Simulation summary

Crystal & Symmetry & System & Method & Result \\
\hline
hexagonal CaZnGe & P6$_{3}$/mmc, no. 194 & - & PBEsol & density of states within about 0.2 eV of the Fermi level 0.206 states/eV per atom; Drude plasma energy (mean over directions) 1.746 eV; Drude plasma energy (in the basal plane) 2.005 eV; Drude plasma energy (along c) 1.052 eV; resistivity times mean free path, ρλ (mean over directions) 80.64 10⁻¹⁶ Ω m²; resistivity times mean free path, ρλ (in the basal plane) 71.76 10⁻¹⁶ Ω m² \\
orthorhombic TaPt & Pmma, no. 51 & ε_[001] = +2%, uniaxial & r²SCAN+SOC & density of states within about 0.2 eV of the Fermi level 0.783 states/eV per atom; mean Fermi velocity 3.786 10⁵ m/s; energy relative to the unstrained cell 6.883 meV/atom; uniaxial stress, positive in tension 6.624 GPa \\
tetragonal MoNi$_{3}$Zn$_{2}$ & P4/mmm, no. 123 & - & AM05 & density of states within about 0.2 eV of the Fermi level 0.550 states/eV per atom \\
tetragonal YCo$_{2}$P$_{2}$ & I4/mmm, no. 139 & - & r²SCAN+SOC & density of states within about 0.2 eV of the Fermi level 0.312 states/eV per atom; largest spin moment on one atom 0.834 μB; largest orbital moment on one atom, in size 0.030 μB \\
hexagonal Ag$_{6}$InSb & P$\bar{6}$m2, no. 187 & - & PBEsol & density of states within about 0.2 eV of the Fermi level 0.262 states/eV per atom \\
tetragonal Ca$_{4}$AuCu & I422, no. 97 & (001) plane strained biaxially by +2%, remaining dimensions unchanged & PBEsol & density of states within about 0.2 eV of the Fermi level 0.738 states/eV per atom; energy relative to the unstrained cell 5.925 meV/atom; mean in-plane stress, positive in tension 1.616 GPa \\
orthorhombic Li$_{2}$In & Cmcm, no. 63 & - & PBEsol & density of states within about 0.2 eV of the Fermi level 0.272 states/eV per atom; Drude plasma energy (mean over directions) 5.469 eV; resistivity times mean free path, ρλ (mean over directions) 14.71 10⁻¹⁶ Ω m² \\
tetragonal NbTa$_{2}$Mo$_{5}$ & I4/mmm, no. 139 & - & PBEsol & density of states within about 0.2 eV of the Fermi level 0.498 states/eV per atom \\
hexagonal Sc$_{2}$SbBi & P6$_{3}$/mmc, no. 194 & pressurized to 4 GPa & optB86b-vdW & density of states within about 0.2 eV of the Fermi level 0.236 states/eV per atom \\
δ1-molybdenum mononitride & - & +2.25% shear, axes [1$\bar{1}$00] and [11$\bar{2}$0] & HSE06 & density of states within about 0.2 eV of the Fermi level 0.441 states/eV per atom; mean Fermi velocity 7.741 10⁵ m/s; energy relative to the unstrained cell 3.784 meV/atom; shear stress 5.517 GPa \\
tetragonal FeRh$_{3}$Al$_{2}$ & P4/mmm, no. 123 & ε_[100] = +1.5%, uniaxial & LDA & density of states within about 0.2 eV of the Fermi level 0.569 states/eV per atom; spin polarisation near the Fermi level -63.47 %; largest spin moment on one atom 3.033 μB \\
orthorhombic SrAgZn$_{2}$In & Imm2, no. 44 & - & HSEsol & density of states within about 0.2 eV of the Fermi level 0.445 states/eV per atom \\
orthorhombic NbSi & Pnma, no. 62 & - & r²SCAN+rVV10 & density of states within about 0.2 eV of the Fermi level 0.512 states/eV per atom \\
monoclinic MgAuAl$_{4}$ & C2/m, no. 12 & - & HSE06 & density of states within about 0.2 eV of the Fermi level 0.284 states/eV per atom \\
rhombohedral LaSc$_{2}$AlN$_{4}$ & R3m, no. 160 & cell parameters taken from YSc$_{2}$AlN$_{4}$ & EV93 & density of states within about 0.2 eV of the Fermi level 0.033 states/eV per atom \\
Ca2CuO4 & I4/mmm & on the lattice of Sr2CuO4 & optB86b-vdW & density of states within about 0.2 eV of the Fermi level 0.637 states/eV per atom \\